Calculated properties

Crystal	Symmetry	Method	Result
InSeO3F	P-1	SevenNet-0 (machine-learned potential)	shear modulus (Hill average) 20.66 GPa; Young's modulus (Hill average) 54.60 GPa; Poisson's ratio (Hill average) 0.321; longitudinal speed of sound in a polycrystal 4.119 km/s; transverse speed of sound in a polycrystal 2.113 km/s; elastic Debye temperature 282.0 K
Sr2Ti2Bi2OF2	I4/mmm	DFT-r2SCAN	volume 20 Å³ per atom